Calculated properties

formula & case & functional & remark & result \\
\hline
L12 Zn3Nb & - & r2SCAN & not checked against measurements & share of the Fermi surface area (open sheets) 67 %; share of the Fermi surface area (closed hole pockets) 20 %; share of the Fermi surface area (closed electron pockets) 14 % \\
amorphous mixed oxide of indium, gallium and zinc in the atomic proportions 1:3:6 & Zn atom (bonded to 5 O; 3.55 Å from the defect) at an O vacancy (charge 0; the missing O was bonded to 1 In, 2 Ga and 1 Zn; nearest metals Ga at 1.6 Å, Ga at 1.7 Å, Zn at 1.8 Å, In at 2.8 Å and Ga at 3.2 Å) & HSE06 on r²SCAN geometries & such values missed their lab check; a learned potential made the glass & quadrupole coupling C_Q of ⁶⁷Zn 24.3 MHz \\